DFT results

DFT (LDA) gives Hg₄SSe₂Te (Pmm2) a cell volume per atom of 28.6 Å^3/atom.

vdW-DF-C09 predicts that CaLaAuGa (F4̄3m) has an electronic density of states near the Fermi level (within about 0.2 eV) of 0.632 states/eV per atom, a mean carrier speed at the Fermi energy of 4.880 10⁵ m/s, a G_VRH of 25.45 GPa, a Young's modulus E in the Hill approximation of 67.32 GPa, an elastic tensor component C11 of 83.18 GPa and an elastic tensor component C12 of 53.22 GPa.

DFT-PBEsol predicts that Fe₂InPb (Imm2) has an electronic density of states near the Fermi level (within about 0.4 eV) of 0.684 states/eV per atom, a spin polarization near E_F of -28.65 %, a G_VRH of 56.26 GPa, a Young's modulus E in the Hill approximation of 141.9 GPa, a largest normal-mode wavenumber at the simulation cell's Brillouin-zone center of 263.4 cm⁻¹ and a maximum atom-resolved spin moment of 2.016 μB.

r2SCAN-L gives SrMgBr2 (R-3m) a directional harmonic mean hole mass ⟨1/m_h*⟩⁻¹ of 0.494 m_e.

Experimentally, LuTaO4 (phase not stated) has a density of 9.75 g/cm³. DFT-r2SCAN gives lutetium tantalate (LuTaO₄) (I4₁/a) a density of 9.804 g/cm3, an average nearest-neighbour interatomic distance of 1.948 Å, a cell parameter a of 5.134 Å, a c-axis length of 10.79 Å and a mean distance d_avg of the 4 nearest atoms from the Ta site of 1.880 Å.

WC predicts that Sr₃PdAl₃Ge₂ (P6̄2m) (on the lattice of Ca3PdAl3Ge2) (remark: doubtful) has an electronic density of states near the Fermi level (within about 0.2 eV) of 0.396 states/eV per atom.

DFT-r2SCAN gives Cu₄SnAs₁₀ (R3m) a frequency of the lowest Γ-point optical mode (negative values denote imaginary frequencies) of 36.43 cm⁻¹.

HSEsol gives TiRu₇ (Fm3̄m) a bulk modulus B_0 of 342 GPa.

HSE12 predicts that In₂Ga₂AlSb₅ (R3m) has a calculated min. direct gap of 0.546 eV.

DFT-r2SCAN gives AlB2-type chromium diboride (P6/mmm) (+0.75% biaxial strain in the (11-20) plane) a frequency of the lowest Γ-point optical mode (negative values denote imaginary frequencies) of 410.0 cm⁻¹.

DFT-PBEsol predicts that CsAgLi₂Sn₂S₄ (Cm) has a G_VRH of 3.97 GPa, a Young's modulus E in the Hill approximation of 10.49 GPa, a Poisson's ratio (Voigt–Reuss–Hill average) of 0.322, a longitudinal wave velocity of the polycrystalline aggregate of 2.048 km/s and a S-wave velocity of the polycrystalline material of 1.050 km/s.

DFT-PBEsol gives YLuPdZnO₆ (R3) a static dielectric constant ε_0 of 18.7.

PET-OMat-S (machine-learned potential) predicts that Cd2Si2As3N (C2) has a cell volume per atom of 21.0 Å^3/atom.

MACE-MPA-0 (machine-learned potential) gives PbZnSnTe₃ (Imm2) (remark: without LO-TO splitting) an ω_max(Γ) of 117 cm⁻¹.

SevenNet-l3i5 (machine-learned potential) predicts that Co₂ZnGe₂ (P3̄m1) has a formation energy from the elements of -0.19 eV/atom.

r2SCAN+rVV10 gives GePb₃C₃Sn (Pmm2) a density of 8.502 g/cm3, an average nearest-neighbour interatomic distance of 2.325 Å, a cell parameter a of 3.783 Å, a unit cell dimension b of 3.919 Å, a c-axis length of 11.19 Å and an average first-shell bond length around the Pb site of 2.324 Å.

SevenNet-l3i5 (machine-learned potential) gives TiTaAgAl₅ (P4/mmm) a cell volume per atom of 16.2 Å^3/atom.

BLYP predicts that RuPSe (P2₁/c) (+2.25% biaxial strain in the (001) plane) has a cell volume per atom of 18.7 Å^3/atom.

LAK gives LiAgB₂S₄ (I4̄) a formation energy from the elements of -0.67 eV/atom.

PET-OMAD-S (machine-learned potential) gives ordered GaAs₀.₅Sb₀.₅ (Pmm2) a formation energy from the elements of -0.20 eV/atom.

PET-OMat-S (machine-learned potential) predicts that GdIr₂Si₂ (I4/mmm) (+2% biaxial strain in the (001) plane, other dimensions held) has a largest normal-mode wavenumber at the simulation cell's Brillouin-zone center of 419.0 cm⁻¹, a total energy per atom referenced to zero strain of 16.74 meV/atom and a mean biaxial stress (tension positive) of 7.503 GPa.

DFT-r2SCAN predicts that NiCuTe (F-43m) (-1% biaxial strain in the (001) plane) has a frequency of the lowest Γ-point optical mode (negative values denote imaginary frequencies) of 112.5 cm⁻¹.

PET-OMat-S (machine-learned potential) gives MgSc₂Pd₃ (P4/mmm) a frequency of the lowest Γ-point optical mode (negative values denote imaginary frequencies) of 78.29 cm⁻¹.

DFT-PBEsol gives Na₂KAt₃ (P3̄m1) a cell volume per atom of 39.0 Å^3/atom.

optPBE-vdW predicts that Mg₃ZnNi₂In₃ (P6̄2m) has a formation energy from the elements of -0.08 eV/atom.

HSEsol gives BaAgO2 (P4/mmm) a calculated energy gap of 0.00 eV.

DFT-HSE06 gives WVN (P3m1) a bulk modulus B_0 of 318 GPa.

DFT-HSE06 predicts that Ti₃Te (Pm3̄n) (remark: doubtful: it includes the strain energy of another functional's geometry) has a formation energy from the elements of -0.37 eV/atom.

SCAN+rVV10 gives ordered Sc₀.₇₅In₀.₂₅N (Pmmm) (-2.4% biaxial strain in the (010) plane) a total energy per atom referenced to zero strain of 22.13 meV/atom and a mean biaxial stress (tension positive) of -12.68 GPa.

In the lab, unstrained Al2S3 (P61) shows a band gap of 4.1 eV. DD-RSH-CAM gives aluminum sulfide (Al₂S₃) (C2/m) (-2% biaxial strain in the (001) plane) a calculated energy gap of 4.12 eV.

optB86b-vdW gives zinc-blende germanium carbide a cell volume per atom of 12.1 Å^3/atom.

PET-MAD-S 1.6 (machine-learned potential) gives Ga₂AlB₃N₂As₄ (Cm) a bulk modulus B_0 of 116 GPa.